At the r2SCAN+rVV10 level, acetylacetone (enol) adsorbed on TiN(111), with a full layer of F in the places of the next N (molecularly adsorbed at 1.08 per nm²) (remark: an idealized termination) shows a minimum nonbonded O(ads)···Ti(surf) distance of 3.69 Å and a largest change in O-H bond length on adsorption of -0.010 Å.